Computed values

Q: What does r²SCAN give for a (0001) slab of 4H-germanium (P6_3/mmc) (6.7 Å layer with hydrogen surface passivation)?
A: The surface energy relative to the bulk and H2 molecules is 0.282 J/m².

Task: estimate the GGA-PBEsol result for a (010) slab of ordered Hf0.5Zr0.5O2 (Pc) (10.1-Å-thick slab).
Answer: ionization energy 7.09 eV

Task: estimate the SevenNet-0 (machine-learned potential) result for LaSbO4 (Cmc21).
Answer: formation energy -2.39 eV per atom

Q: What does rSCAN give for a 2D form of Ge4H (Br substituted for the outermost H atoms)?
A: The calculated smallest direct gap is 0.511 eV.

Q: What does GGA-PBEsol give for a neutral Si vacancy (3-fold site) in Ge5Si2C5 (Pm) (24-atom cell)?
A: The mean outward shift of the defect site's first shell of neighbours is 0.003 Å and the largest shift of a host atom is 1.989 Å.

Task: estimate the r²SCAN result for a (110) slab of NbW4 (I4/mmm) (6.7-Å-thick slab).
Answer: work function 4.79 eV

Task: estimate the PBE+D3(BJ) result for a sheet of 3R-MoS2 (R3m) (3 layers).
Answer: cleavage energy 0.55 J/m²

Task: estimate the DFT-LDA result for Si2GeC (P3m1).
Answer: density of states within about 0.4 eV of the Fermi level 0.223 states/eV per atom

Q: What does PET-OMat-S (machine-learned potential) give for a (010) slab of Na2CdSnSe4 (C2/m) (8.0-Å-thick slab)?
A: The surface energy is 0.12 J/m².

Task: estimate the HSE result for the (010) surface of CrF2 (P21/c) (11.6 Å film).
Answer: calculated band gap 1.55 eV

Q: What does PBE+D3(BJ) give for Bi substituting for Se in In2SeS (P-6m2) (1 in 8) (remark: doubtful: the moment doesn't fit the electron count, so bands are partly filled on this k-mesh)?
A: The net spin moment of the cell is 0.555 μB and the largest spin moment on one atom is 0.122 μB.

Q: What does GGA-PBE give for a (010) slab of ordered TaAs0.5P0.5 (Imm2) (5.1-Å-thick slab)?
A: The mean distance to the nearest neighbour is 2.504 Å, the distance between the film's outermost nuclei is 3.685 Å and the shortest distance between two atoms is 2.443 Å.

Q: What does rev-vdW-DF2 give for TaSnS2Se2 (Pm)?
A: The density of states within about 0.2 eV of the Fermi level is 0.389 states/eV per atom, the shear modulus (Hill average) is 19.38 GPa, the Young's modulus (Hill average) is 48.16 GPa and the Poisson's ratio (Hill average) is 0.242.

Q: What does PBE+D3 give for Br substituting for S in In4TeSe2S (P3m1) (1 in 4) (remark: doubtful)?
A: The net spin moment of the cell is 0.002 μB and the largest spin moment on one atom is 0.000 μB.

Q: What does PET-OMat-S (machine-learned potential) give for YScAlN3 (P3m1)?
A: The lowest optical phonon at the zone centre (negative if imaginary) is 139.1 cm⁻¹.

Task: estimate the PET-OMat-S (machine-learned potential) result for Ge substituting for In (site 1 of 2) in InGaAlN3 (Cm) (1 in 6).
Answer: substitution energy -0.38 eV